First-principles data

compound & case & method & remark & ¹⁷O QCC (C_Q) [MHz] \\
\hline
In-Ga-Zn oxide (amorphous, 5:1:3 metal atomic ratio) & O atom (bonded to 2 In and 2 Zn at 1.93 to 2.20 Å), defect-free, quenched sample 2 & HSE06 on r2SCAN geometries & such values missed their lab check; a learned potential made the glass & -3.64 \\